Calculated properties

Task: estimate the LAK ΔSCF on r2SCAN geometries result for an O atom (neighbours Ga at 1.90 Å (which has 4 O), Ga at 1.95 Å (4 O), Zn at 2.11 Å (4 O), In at 2.27 Å (6 O)) in low-density non-crystalline InGaZnO₄ (mass density 5.24 g/cm³) (no defects, quench #6) (remark: not checked against measurements; a learned potential made the glass).
Answer: O 1s binding energy relative to the average for oxygen in the defect-free film 0.85 eV